Computed values

Within DFT (PBE), the (11-20) In$_2$CS surface (R3m) (thickness t = 7.7 Å) is found to have an electron affinity χ of 4.37 eV. the (100) MgHg$_3$ZnTe$_5$ surface (Imm2) (thickness t = 6.8 Å) was studied in optB88-vdW, where its electron affinity χ equals 3.87 eV.